Computed values

formula & space group & case & method & remark & result \\
\hline
TlMnAsI₆ & P312 & - & r2SCAN & doubtful: it includes the strain energy of another functional's geometry & formation energy from the elements -0.66 eV atom⁻¹ \\
SrPtAs & P-6m2 & (11-20) surface, 4.3 Å film & r2SCAN+SOC & doubtful: it includes the strain energy of another functional's geometry & surface energy σ 0.85 J/m2 \\
HoNi₂Ge₂ (100) surface & I4/mmm & 4.0 Å thick & PBEsol+SOC & not the ground state & theoretical band gap 0.00 eV \\
niobium gallium carbide MAX phase (112̄0) surface & P6₃/mmc & 7.8 Å thick & HSE06 & - & WF 3.50 eV \\
IrRhNi2 & I-4m2 & - & HSE06 & - & theoretical band gap 0.00 eV \\
TaVCdBr₆ & Cm & - & rev-vdW-DF2 & - & density of states within about 0.4 eV of the Fermi energy 0.381 states/eV per atom; spin polarisation in the vicinity of the Fermi level 49.06 %; largest on-site spin moment 0.806 μB \\
MgCd₂STe₂ & Cm & - & PET-MAD-S 1.6 (machine-learned potential) & - & formation energy from the elements -0.84 eV atom⁻¹ \\
beryllium oxide & P6₃/m & neutral Hᵢ center, 36-atom host supercell & PBEsol+D3(BJ) & - & net spin magnetisation per cell 1 μB; largest on-site spin moment 0.243 μB \\
SrCaW₂O₈ & P2 & - & PET-OMat-S+D3(BJ) (machine-learned potential) & - & Voigt–Reuss–Hill shear modulus 39.30 GPa; isotropic Young's modulus in the Voigt–Reuss–Hill (VRH) scheme 102.2 GPa; highest Gamma-point phonon wavenumber of the calculated cell 856.9 cm⁻¹; alloy formation enthalpy from the P2/c parent compounds SrWO₄ and CaWO₄ 8.031 meV per atom; Poisson's ratio (Voigt–Reuss–Hill average) 0.300; polycrystalline longitudinal sound velocity 4.696 km/s \\
CsClF₂ & Pnnm & - & SCAN+rVV10 & - & theoretical minimum direct energy gap 4.537 eV \\
MgZn₂S₂Se (100) surface & Imm2 & 5.8 Å thick & HSE06 & - & ionization potential 6.44 eV \\
K₂HgSnTe₄ & I4̄2m & - & PBEsol & - & formation energy from the elements -0.55 eV atom⁻¹ \\
InGa₃Al₂N₆ (100) surface & C2 & 4.8 Å thick & HSE06 & - & theoretical band gap 2.36 eV \\
La₃NiAlS₇ & P6₃ & - & r2SCAN & not the ground state & largest on-site spin moment 1.420 μB \\
Sc₄ZrCu₅ (101) surface & P4/mmm & 12.6 Å thick & r2SCAN & - & WF 3.59 eV \\
Ge₄Si₅C₃ & P3m1 & - & r2SCAN & - & density of states within about 0.4 eV of the Fermi energy 0.136 states/eV per atom \\